Simulation summary

Task: estimate the DD-PBE0 on HSE06 geometries result for the N_O–N_O center in monoclinic hafnium(IV) oxide (charge +3, spin 1/2, on the O site with 3 Hf at a mean 2.08 Å and the O site with 3 Hf at a mean 2.08 Å, about C1 symmetry, nucleus: Hf with 5 O at 2.00 to 2.11 Å and 2 N at 2.28 to 2.33 Å, 2.28 Å from the atom with the most spin) (remark: the isotropic part lacks core polarization).
Answer: isotropic ¹⁷⁷Hf hyperfine coupling a -26.2 MHz and axial ¹⁷⁷Hf hyperfine coupling b (A∥ = a + 2b) 10.3 MHz